Experiment gives Ca2O4Si (β, P21/c) a formation enthalpy of -2307.5 kJ/mol. Ca2O4Si (Fddd) was studied in r2SCAN meta-GGA, where its formation energy equals -3.31 eV/atom.

Within HSE06 hybrid DFT, the zirconium aluminum carbide ZrAlC2 (P4/mmm) is found to have a formation energy of 0.02 eV/atom.

Within PET-MAD-S 1.6 (machine-learned potential), the yttrium silver platinum phosphide Y2Ag3Pt3P2 (Fmm2) is found to have a formation energy of -0.67 eV/atom.

the rubidium lithium zinc sulfide RbLiZnS2 (C2/c) was studied in PET-OMat-S+D3(BJ) (machine-learned potential), where its formation energy equals -1.20 eV/atom.

the gallium aluminum oxide GaAlO3 (P21/m) was studied in RPA@r²SCAN, where its formation energy equals -2.69 eV/atom.

Within r2SCAN meta-GGA, the Hf-Zr-Rh-Cu compound HfZr5Rh4Cu2 (I4mm) is found to have a formation energy of -0.60 eV/atom.

Within BEEF-vdW, the cesium copper telluride CsCuTe (P63/mmc) is found to have a formation energy of -0.62 eV/atom.

half-Heusler PdSbY (F-43m) was studied in r2SCAN meta-GGA, where its formation energy equals -1.26 eV/atom.

AgSSeTl (I212121) was studied in DFT (PBEsol), where its formation energy equals -0.15 eV/atom.

Within SCAN+rVV10, AlCNTi3 MAX phase (P-3m1) (remark: doubtful: it includes the strain energy of another functional's geometry) is found to have a formation energy of -1.25 eV/atom.

Within DFT-LDA, Ge3Si3Sn2 (Cm) is found to have a formation energy of 0.06 eV/atom.

the gallium aluminum nitride GaAlN2 (P3m1) was studied in PET-MAD-S 1.6+D3(BJ) (machine-learned potential), where its formation energy equals -1.21 eV/atom.

Within DFT-LDA, Zr2CuAl2 (P4/mbm) (remark: doubtful: it includes the strain energy of another functional's geometry) is found to have a formation energy of -0.36 eV/atom.

Within PET-OMat-S (machine-learned potential), the Re-Co-Zn compound Re2CoZn (P4mm) is found to have a formation energy of 0.15 eV/atom.

Within PET-OMat-S+D3(BJ) (machine-learned potential), C6Si5Sn (P3m1) is found to have a formation energy of -0.04 eV/atom.

Within r2SCAN meta-GGA, the Nb-Fe-Sn compound Nb2Fe3Sn2 (R3m) is found to have a formation energy of 0.05 eV/atom.